Simulation summary

- rhombohedral Li₄Ag₂PbBi(112̄0) surface (R3m), 11.8 Å film: PBE+D3 (remark: doubtful: it includes the strain energy of another functional's geometry) γ_surf 0.80 J/m²
- orthorhombic Ge₃Si₁₁ (Imm2): GFN1-xTB (tight binding) Hill-averaged shear modulus G_H 43.40 GPa, modulus of elasticity (Hill average) 110.6 GPa, ν_VRH 0.274, estimated Vickers hardness (empirical correlation) 6.553 GPa